Computed values

Cl-Ge(100)(2×1) with one Ge-Cl bond on each dimer atom, recoil ejection of GeCl from the surface, kick 25° from the outward normal at a random open azimuth to the group GeCl as a whole, which has 3 Ge-Ge bonds to the surface and whose Ge lies 2.03 Å below the highest atom, 1.28 nm² cell at 0 K, one trajectory after a recoil of 6.356 eV, the departing fragment being the kicked atoms with any ligands that hung on them, less any that have broken away | r²SCAN molecular dynamics | upward displacement of the departing fragment at t = 198.44 fs: 3.53 Å | upward displacement of the departing fragment at t = 242.41 fs: 4.01 Å | upward displacement of the departing fragment at t = 304.89 fs: 4.51 Å | upward displacement of the departing fragment at t = 354.01 fs: 5.02 Å
a-HfO2 with 6.7 OH per nm², modified by swapping OH for F at 3.3 per nm², recoil ejection of HfF2 from the surface, single trajectory, E_recoil = 13.9 eV, HfF2 with its bridging ligands kicked collectively along the outward normal, 4 Hf–O + 1 F–Hf bonds to the surface, Hf depth 1.91 Å below the top atom, cell area 1.19 nm², 0 K, leaving fragment = kicked atoms + ligands still attached − any lost | r²SCAN molecular dynamics (remark: may be off, as the trajectory didn't conserve energy well; a learned potential made the glass) | upward displacement of the departing fragment at t = 263.28 fs: 3.51 Å
fluorinated α-Al2O3 (0001) surface bearing 15.3 bridging F atoms/nm², recoil ejection of Al from the surface, kick along the outward normal to the Al atom, which has 6 Al-O bonds to the surface and lies 2.89 Å below the highest atom, 1.37 nm² cell at 0 K, one trajectory after a recoil of 16.96 eV, the departing fragment being the kicked atoms with any ligands that hung on them, less any that have broken away | r²SCAN molecular dynamics | upward displacement of the departing fragment at t = 50.58 fs: 3.54 Å | upward displacement of the departing fragment at t = 80.56 fs: 4.03 Å | upward displacement of the departing fragment at t = 107.56 fs: 4.51 Å | upward displacement of the departing fragment at t = 128.56 fs: 5.08 Å | upward displacement of the departing fragment at t = 143.55 fs: 5.51 Å
fluorinated (001) surface of monoclinic ZrO2 with 7.5 bridging F per nm², recoil ejection of ZrF from the surface, 12.28 eV recoil along the outward surface normal applied to ZrF as a unit, bridging ligands included, 4 Zr-O, 1 Zr-F and 1 F-Zr surface bonds, Zr 1.14 Å beneath the topmost atom, 1.07 nm² supercell, T = 0 K, single MD trajectory, fragment taken as the kicked atoms with any ligands carried along, less any that detached | r²SCAN molecular dynamics (remark: may be off, as the trajectory didn't conserve energy well) | upward displacement of the departing fragment at t = 13.1 fs: 0.58 Å | upward displacement of the departing fragment at t = 24.33 fs: 1.02 Å | upward displacement of the departing fragment at t = 39.8 fs: 1.54 Å | upward displacement of the departing fragment at t = 56.89 fs: 2.02 Å | upward displacement of the departing fragment at t = 79.88 fs: 2.51 Å | upward displacement of the departing fragment at t = 111.5 fs: 3.03 Å
rearranged form of bare β-Ga2O3(010), then modified (O replaced by 2 Cl: 0.7 per nm²), recoil ejection of GaCl from the surface, single trajectory, E_recoil = 10.31 eV, GaCl with its bridging ligands kicked collectively along the outward normal, 3 Ga–O + 1 Cl–Ga bonds to the surface, Ga depth 0.93 Å below the top atom, cell area 1.37 nm², 0 K, leaving fragment = kicked atoms + ligands still attached − any lost | r²SCAN molecular dynamics | upward displacement of the departing fragment at t = 13.49 fs: 0.57 Å | upward displacement of the departing fragment at t = 26.52 fs: 1.05 Å | upward displacement of the departing fragment at t = 42.05 fs: 1.52 Å | upward displacement of the departing fragment at t = 62.44 fs: 2.03 Å | upward displacement of the departing fragment at t = 85.98 fs: 2.53 Å | upward displacement of the departing fragment at t = 112.21 fs: 3.02 Å
W(110), with half a layer of O in threefold hollows (2×1), recoil ejection of WO from the surface, kick along the outward normal to the group WO as a whole with ligands that it shared with its neighbours, which has 10 W-W and 2 O-W bonds to the surface and whose W lies 1.20 Å below the highest atom, 1.13 nm² cell at 0 K, one trajectory after a recoil of 10.74 eV, the departing fragment being the kicked atoms with any ligands that hung on them, less any that have broken away | r²SCAN molecular dynamics | upward displacement of the departing fragment at t = 202.41 fs: 3.51 Å | upward displacement of the departing fragment at t = 268.41 fs: 4.00 Å | upward displacement of the departing fragment at t = 349.4 fs: 4.50 Å